Q: What does r²SCAN give for CuIrAl10 in Pmmm ((1+1) SL)?
A: The density is 4.820 g/cm³, the mean distance to the nearest neighbour is 2.688 Å, the lattice constant a is 2.843 Å, the lattice constant b is 5.582 Å, the lattice constant c is 11.41 Å and the mean distance from Ir to its 12 nearest neighbours is 2.667 Å.

Experiment gives HgSe (F-43m) a density of 8.21 g/cm³ (cubic, 298 K) and a = 6.082 Å (298 K).
Q: What does r²SCAN give for zinc-blende HgSe in F-43m?
A: The density is 7.818 g/cm³, the mean distance to the nearest neighbour is 2.682 Å, the lattice constant a is 6.193 Å and the mean distance from Hg to its 4 nearest neighbours is 2.682 Å.